Calculated properties

1. ZnBeS2 (space group I-42d), P on S's site: the study of a defect (r²SCAN+rVV10, along one configuration coordinate) room-temperature width of the acceptor's emission band 0.40 eV, defect's Huang-Rhys factor 9.0
2. (COS)(CO2)5 (space group P21, #4), nitrogen-for-oxygen substitution: the study of a defect (r²SCAN+rVV10, along one configuration coordinate) room-temperature width of the acceptor's emission band 0.42 eV, defect's Huang-Rhys factor 5.0
3. CsLaCdTe3 (space group Cmcm, #63), sodium-for-cadmium substitution: DFT (r2SCAN) room-temperature width of the acceptor's emission band 0.44 eV, defect's Huang-Rhys factor 58.8
4. Sr2PBr (space group R-3m, #166), rubidium-for-strontium substitution: the study of a defect (r²SCAN+rVV10, along one configuration coordinate) room-temperature width of the acceptor's emission band 0.32 eV, defect's Huang-Rhys factor 14.6
5. Cu4TiS4 (space group I-42m, #121), phosphorus-for-sulfur substitution: the study of a defect (r²SCAN, along one configuration coordinate) room-temperature width of the acceptor's emission band 0.13 eV
6. CuBe2AlS4 (space group Pmn21), Ni on Cu's site: the study of a defect (r²SCAN, along one configuration coordinate) room-temperature width of the acceptor's emission band 0.31 eV, defect's Huang-Rhys factor 4.8
7. chalcopyrite CuBSe2 (space group I-42d), As on Se's site: the study of a defect (r²SCAN, along one configuration coordinate) room-temperature width of the acceptor's emission band 0.16 eV
8. ordered Mg0.5Cd0.5S (space group Pna21, #33), phosphorus-for-sulfur substitution: the study of a defect (r²SCAN+rVV10, along one configuration coordinate) room-temperature width of the acceptor's emission band 0.38 eV, defect's Huang-Rhys factor 14.6